According to HISS, rhombohedral Ti₇Ni₆ (R3̄m, rhombohedral) (-0.75% biaxial strain in the (0001) plane) has a density of electronic states g(E) within roughly 0.4 eV on either side of the Fermi level of 0.822 states/eV per atom.
According to rev-vdW-DF2, monoclinic HfTi₂PtSe₈ (P2/m, monoclinic) (+2.4% shear strain between [100] and [010]) has a density of electronic states g(E) within roughly 0.4 eV on either side of the Fermi level of 0.364 states/eV per atom, a ΔE vs. the undeformed cell of 1.467 meV atom⁻¹ and a shearing stress of 0.858 GPa.
At the r2SCAN+rVV10 level, trigonal GeIn₄STe₆ (P3̄m1, trigonal) (on the lattice of GeBi4STe6) shows a density of electronic states g(E) within roughly 0.4 eV on either side of the Fermi level of 0.251 states/eV per atom.
According to PBEsol, hexagonal Sb₃Se₃O (P6₃/m, hexagonal) (remark: doubtful) has a density of electronic states g(E) within roughly 0.4 eV on either side of the Fermi level of 0.304 states/eV per atom.
At the N12-SX level, trigonal SnZr₃Se₆Te₂ (P3m1, trigonal) (at 4.5 GPa) shows a density of electronic states g(E) within roughly 0.4 eV on either side of the Fermi level of 0.147 states/eV per atom.
At the TM level, orthorhombic Ag₁₀Au₂In₃Bi (Pmmm, orthorhombic) shows a density of electronic states g(E) within roughly 0.4 eV on either side of the Fermi level of 0.323 states/eV per atom.
At the r2SCAN+SOC level, orthorhombic Sc₄BiSe₃ (Fmmm, orthorhombic) shows a density of electronic states g(E) within roughly 0.4 eV on either side of the Fermi level of 0.583 states/eV per atom.
According to PBEsol, trigonal TiV₃Si₂C₆ (P3m1, trigonal) (remark: doubtful: the average over energy may be far from the value at the Fermi level itself, and can even change the other way) has a density of electronic states g(E) within roughly 0.4 eV on either side of the Fermi level of 0.424 states/eV per atom.
At the HSE06 level, tetragonal Ta₂NbWCo₈ (P4̄m2, tetragonal) shows a density of electronic states g(E) within roughly 0.4 eV on either side of the Fermi level of 0.783 states/eV per atom.
At the r²SCAN level, orthorhombic WAlO₄ (Immm, orthorhombic) (at 20 GPa) (remark: doubtful: the cells may differ in a second way, such as a distortion that only some of them made, so their differences needn't come from the stated change) shows a density of electronic states g(E) within roughly 0.4 eV on either side of the Fermi level of 0.460 states/eV per atom.
At the PBEsol level, rhombohedral Fe₇Cr₆ (R3̄m, rhombohedral) (+2% biaxial strain in the (0001) plane, other dimensions held) (remark: doubtful) shows a density of electronic states g(E) within roughly 0.4 eV on either side of the Fermi level of 1.370 states/eV per atom, a spin polarisation in the vicinity of the Fermi level of 0.96 %, a largest atomic spin magnetic moment of 1.182 μ_B, a ΔE vs. the undeformed cell of 14.81 meV atom⁻¹ and a mean in-plane stress σ∥ (positive = tensile) of 10.52 GPa.
At the r²SCAN level, trigonal YTaN₂ (P3m1, trigonal) (P3m1 order with 25% unlike pairs) shows a density of electronic states g(E) within roughly 0.4 eV on either side of the Fermi level of 0.240 states/eV per atom and an energy relative to the P63/mmc ordering of 206.1 meV atom⁻¹.